Simulation summary

Q: What does WC give for dhcp aluminium (space group P63/mmc)?
A: The density of states within about 0.4 eV of the Fermi level is 0.412 states/eV per atom.

Q: What does DFT-PBEsol give for δ′-NbN (space group P63/mmc)?
A: The density of states within about 0.4 eV of the Fermi level is 0.209 states/eV per atom.

Q: What does SCAN give for the Pb_{Al} defect in AlTaB4 (space group Pmmm) (1 of 4 replaced)?
A: The density of states within about 0.4 eV of the Fermi level is 0.232 states/eV per atom.

Q: What does DFT-PBEsol give for the Ga_{Ge} defect (site 6 of 7) in SnGe7 (space group R3m) (1 of 28 replaced)?
A: The density of states within about 0.4 eV of the Fermi level is 0.103 states/eV per atom.

Q: What does DFT-PBE give for W6Nb5Ta (space group Cm)?
A: The density of states within about 0.4 eV of the Fermi level is 0.682 states/eV per atom and the energy of mixing from NbW and TaW in the Amm2 structure is -0.139 meV/atom.

Q: What does GFN1-xTB (tight binding) give for Sb substituting for Se in 1T-PtSe2 (space group P-3m1) (1 in 18)?
A: The density of states within about 0.4 eV of the Fermi level is 0.347 states/eV per atom.

Task: estimate the DFT-r2SCAN result for the N_{O} defect (next to 1 Cr and 2 Nb) in chromium orthoniobate (CrNbO4) (space group I-4m2) (5% N doping).
Answer: density of states within about 0.4 eV of the Fermi level 0.236 states/eV per atom, spin polarisation near the Fermi level 99.99 %, net spin moment of the cell 14 μB and largest spin moment on one atom 2.725 μB

Task: estimate the PBE+D3(BJ) result for the La_{Ta} defect in WTaS4 (space group P-6m2) (1 of 4 replaced).
Answer: density of states within about 0.4 eV of the Fermi level 0.289 states/eV per atom

Task: estimate the LAK result for the Va_{Mo}^0 defect in Mo4ZrHf (space group F-43m) (24 atoms per supercell).
Answer: density of states within about 0.4 eV of the Fermi level 0.722 states/eV per atom

Task: estimate the DFT-r2SCAN result for the Nb_{V}^0 defect in TiVNb2N4 (space group P-3m1) (32 atoms per supercell).
Answer: density of states within about 0.4 eV of the Fermi level 0.480 states/eV per atom

Q: What does r²SCAN+rVV10 give for the F_{O} defect in Ga2CO (space group R3m) (1 of 7 replaced)?
A: The density of states within about 0.4 eV of the Fermi level is 0.074 states/eV per atom.

Task: estimate the DFT-PBEsol result for dyscrasite (Ag3Sb) (space group Pmm2).
Answer: density of states within about 0.4 eV of the Fermi level 0.266 states/eV per atom

Q: What does DFT-PBEsol give for IrPdGe (space group P4/nmm)?
A: The density of states within about 0.4 eV of the Fermi level is 0.717 states/eV per atom.

Q: What does DFT (LDA) give for Mn substituting for Co in CoAl6 (space group I4/mmm) (1 in 5)?
A: The density of states within about 0.4 eV of the Fermi level is 0.470 states/eV per atom.

Q: What does DFT-PBE give for IrRu (space group R-3m)?
A: The density of states within about 0.4 eV of the Fermi level is 0.976 states/eV per atom.

Task: estimate the SCAN result for D022 titanium trialuminide.
Answer: density of states within about 0.4 eV of the Fermi level 0.424 states/eV per atom

Task: estimate the PBE+D3(BJ) result for SnSTe (space group P3m1).
Answer: density of states within about 0.4 eV of the Fermi level 0.387 states/eV per atom

Q: What does DFT-r2SCAN give for the (11-20) facet of α-nickel monosulfide (space group P63/mmc) (d_slab = 3.4 Å)?
A: The density of states within about 0.4 eV of the Fermi level is 0.891 states/eV per atom.

Q: What does DFT-r2SCAN give for the Va_{C}^0 defect in anti-CdI2-type ditantalum carbide (27-atom supercell at -1.5% (0001) epitaxial strain)?
A: The density of states within about 0.4 eV of the Fermi level is 0.341 states/eV per atom.

Task: estimate the DFT-PBE result for Ca substituting for Gd in GdYSb2 (space group R-3m) (1 in 7).
Answer: density of states within about 0.4 eV of the Fermi level 0.314 states/eV per atom, spin polarisation near the Fermi level -28.64 %, net spin moment of the cell 41.75 μB and largest spin moment on one atom 6.951 μB

Q: What does DFT-PBE give for the Cd_{Ag} defect (next to 9 Ag and 3 Sn) in SnAuAg2 (space group P3m1) (25% Cd doping)?
A: The density of states within about 0.4 eV of the Fermi level is 0.326 states/eV per atom.

Task: estimate the DFT-r2SCAN result for the Ge_{P} defect (site 2 of 3) in Nb4AsP3 (space group Cm) (1-in-9 doping, with +1% equibiaxial strain parallel to (001), a {101} plane of the underlying tetragonal lattice) (remark: doubtful).
Answer: density of states within about 0.4 eV of the Fermi level 0.287 states/eV per atom

Q: What does WC give for Ga3AlAs2Bi2 (space group Pm)?
A: The density of states within about 0.4 eV of the Fermi level is 0.115 states/eV per atom.

Task: estimate the DFT-PBEsol result for the P_{N} defect in Zr2N (space group P42/mnm) (1 of 8 replaced).
Answer: density of states within about 0.4 eV of the Fermi level 0.494 states/eV per atom

Q: What does optB88-vdW give for B2 RuAl (space group Pm-3m)?
A: The density of states within about 0.4 eV of the Fermi level is 0.690 states/eV per atom.

Q: What does DFT-r2SCAN give for the Hg_{In} defect (next to 3 Ag, 4 Au and 5 Pd) in In3Ag2Au3Pd4 (space group Imm2) (11.1% Hg doping)?
A: The density of states within about 0.4 eV of the Fermi level is 0.317 states/eV per atom.

Q: What does DFT-r2SCAN give for the Ga_{Pt} defect in PtIr7 (space group Cmmm) (1 of 4 replaced)?
A: The density of states within about 0.4 eV of the Fermi level is 0.955 states/eV per atom.

Task: estimate the DFT-PBEsol result for a neutral Al-on-Co antisite (site 2 of 3) in RuCo5Al6 (space group P4/mmm) (24-atom cell).
Answer: density of states within about 0.4 eV of the Fermi level 0.476 states/eV per atom, spin polarisation near the Fermi level 2.98 %, net spin moment of the cell 0.462 μB and largest spin moment on one atom 0.093 μB

Q: What does DFT-PBE give for the Ni_{Se}^0 defect in nickel diselenide (NiSe2) (space group Pa-3) (24 atoms per supercell)?
A: The density of states within about 0.4 eV of the Fermi level is 0.695 states/eV per atom.

Q: What does DFT-r2SCAN give for the S_{Co}^0 defect in costibite (cobalt sulfoantimonide) (24 atoms per supercell)?
A: The density of states within about 0.4 eV of the Fermi level is 0.230 states/eV per atom.

Q: What does DFT-r2SCAN give for a two-dimensional (2D) nanosheet of molybdenum(IV) telluride (MoTe2)?
A: The density of states within about 0.4 eV of the Fermi level is 0.244 states/eV per atom.

Q: What does DFT-r2SCAN give for F substituting for O in RhO2 (space group P42/mnm) (12.5% F) (remark: doubtful: the average over energy may be far from the value at the Fermi level itself, and can even change the other way)?
A: The density of states within about 0.4 eV of the Fermi level is 0.517 states/eV per atom.